interstitially dissolved F at the [1-10] symmetric tilt Σ3 (111) grain boundary in CsCl-type IrAl, 1 solute atom per 0.62 nm²; DFT-r2SCAN (remark: not checked against measurements); segregation energy at the most stable site, relative to an interstitial site in bulk IrAl (negative = favourable): -3.06 eV